First-principles data

With r2SCAN, we obtain for tetragonal Hf₂ZrAg (space group #123) an unscreened free-electron (Drude) plasma energy of 3.38 eV, a lowest principal unscreened plasma frequency of 2.93 eV, a lowest volume plasmon energy Ep of 13.61 eV, a negative of the ratio of the real to the imaginary part of the permittivity at 633 nm of 0.21, a solar absorptivity of the opaque material of 38 % and a luminous transmittance T_lum for a 10 nm thin film of 20 %.

Calculations on orthorhombic Ba₂HoInS₅ (space group #36) with r²SCAN+rVV10 yield a CBM effective mass of 0.35 m0.

With r²SCAN+U, we obtain for trigonal AgZnCrF₆ (space group #163) a calculated bandgap energy of 3.0 eV.

Calculations on trigonal HgZnCr₂O₈ (space group #164) with r2SCAN yield an E_form of -1.5 eV atom⁻¹.